DFT results

DFT-PBEsol run on ZrSnSe2Te2, sheet, +4.8% uniaxial strain along a shortest lattice vector finished: lattice constant a = 3.987 angstrom, b lattice parameter = 6.842 angstrom, average nearest-neighbor distance ⟨dNN⟩ = 2.790 angstrom, out-of-plane distance between the outermost atoms = 3.626 angstrom, shortest Sn–neighbor distance in the first coordination shell = 2.799 angstrom, largest Sn–ligand distance in the first coordination shell = 2.927 angstrom